r2SCAN+rVV10 gives Cd2Sn2SbAs3 (C2) a D(EF) with spin-orbit interaction of 0.002 per eV per atom.